First-principles data

With MS-PBEl, we obtain for a (001) slab of As₂Ni₅Sn [Immm, #71] (5.6 Å film) an average DOS within approximately ±0.2 eV of the Fermi level of 0.807 states/eV per atom.